First-principles data

Al1 Ca2 Ga3 Pt4 (#115), neutral V_Pt (site 2 of 3), 30-atom cell, μi = μi(pure element); PET-OMAD-S (machine-learned potential); defect formation enthalpy ΔHf: 1.9 eV
Ba4 Se1 Te3 (#47), neutral V_Ba (site 3 of 3), 32-atom cell, μi = μi(pure element); DFT (PBEsol) (remark: doubtful); defect formation enthalpy ΔHf: 6.2 eV
La4 Rh3 (#220), neutral Rh_La, 28-atom cell, La-rich growth conditions; r2SCAN meta-GGA; defect formation enthalpy ΔHf: 3.5 eV
Ag1 Au3 Cs4 (#25), neutral V_Cs (next to 7 Au), 32-atom cell, μi = μi(pure element); HSE06 hybrid DFT (remark: doubtful: it includes the strain energy of another functional's geometry); defect formation enthalpy ΔHf: 1.3 eV
Ge1 Pd5 Ru1 Si2 (#38), neutral V_Pd (site 1 of 3), 36-atom cell, μi = μi(pure element); DFT (PBEsol); defect formation enthalpy ΔHf: 1.4 eV
Co1 Fe1 Sb2 Ti2 (#122), neutral C_i, 24-atom cell, μi = μi(pure element); r2SCAN meta-GGA; defect formation enthalpy ΔHf: 2.4 eV
silicon monosulfide, neutral S_Si in a sheet, 48-atom cell, Si-rich growth conditions; MACE-MPA-0 (machine-learned potential); defect formation enthalpy ΔHf: 2.9 eV
Al2 Cr1 Ir1 (#225), neutral Cr_Ir, 32-atom cell, μi = μi(pure element); DFT (PBEsol); defect formation enthalpy ΔHf: 2.0 eV
Co1 Ge1 La1 (#129), neutral V_Ge, 24-atom cell, μi = μi(pure element); PET-OMat-S (machine-learned potential); defect formation enthalpy ΔHf: 2.9 eV
Ga3 Ti5 (#15), neutral V_Ti (6-fold site), 32-atom cell, Ga-rich growth conditions; MACE-MPA-0 (machine-learned potential); defect formation enthalpy ΔHf: 1.3 eV
iodine (#13), neutral V_I (site 2 of 2), 32-atom cell, μi = μi(pure element); PBEsol+D3 (remark: doubtful: it includes the strain energy of another functional's geometry); defect formation enthalpy ΔHf: 1.4 eV
Ga1 Mg1 Pd1 (#187), neutral V_Pd, 36-atom cell, μi = μi(pure element); OFR2 (remark: doubtful: it includes the strain energy of another functional's geometry); defect formation enthalpy ΔHf: 2.0 eV
Rh1 Sn1 Sr1 (#129), neutral B_i, 24-atom cell, μi = μi(pure element); r2SCAN meta-GGA; defect formation enthalpy ΔHf: 0.9 eV
Rh14CuAl (P4/mmm), neutral Al-on-Rh antisite (site 4 of 5), 32-atom cell, from the pure elements; PET-OMAD-S (machine-learned potential); defect formation enthalpy ΔHf: -2.0 eV
Al2 Mn1 Ti1 (#123), neutral V_Ti, 32-atom cell, μi = μi(pure element); r2SCAN meta-GGA; defect formation enthalpy ΔHf: 1.8 eV
N1 Sc1 Ti1 (#62), neutral V_Ti, 24-atom cell, μi = μi(pure element); HSE06 hybrid DFT (remark: doubtful: it includes the strain energy of another functional's geometry); defect formation enthalpy ΔHf: 2.9 eV
Al3 As8 In5 (#8), neutral V_As (site 7 of 8), 32-atom cell, μi = μi(pure element); r2SCAN+D3(BJ) (remark: doubtful: it includes the strain energy of another functional's geometry); defect formation enthalpy ΔHf: 3.1 eV
Mn2FeGa (P4/mmm), neutral H interstitial, 32-atom cell, from the pure elements; DFT (PBEsol); defect formation enthalpy ΔHf: -0.5 eV
YNbAsO (P4/nmm), neutral Nb vacancy, 32-atom cell, from the pure elements; AM05 (remark: doubtful: it includes the strain energy of another functional's geometry); defect formation enthalpy ΔHf: 1.7 eV
Al1 Ca2 Cu4 Zn3 (#115), neutral Cu_Zn (5-fold site), 30-atom cell, μi = μi(pure element); r2SCAN meta-GGA; defect formation enthalpy ΔHf: 0.4 eV
Y6As5S (C2/m), neutral Y vacancy (site 1 of 2), 36-atom cell, from the pure elements; r2SCAN+rVV10 (remark: doubtful: it includes the strain energy of another functional's geometry); defect formation enthalpy ΔHf: 5.1 eV
Ga4Al3Sb7 (R3), neutral Al-on-Sb antisite (next to 1 Al and 3 Ga), 28-atom cell, from the pure elements; r2SCAN meta-GGA; defect formation enthalpy ΔHf: 2.2 eV
Hf1 Mo1 N2 (#187), neutral V_Hf, 32-atom cell, μi = μi(pure element); PET-OMat-S (machine-learned potential); defect formation enthalpy ΔHf: 0.8 eV
Bi2 Pd2 Sr1 (#2), neutral Pd_i, 30-atom cell, μi = μi(pure element); HSE06 hybrid DFT (remark: doubtful: it includes the strain energy of another functional's geometry); defect formation enthalpy ΔHf: -0.3 eV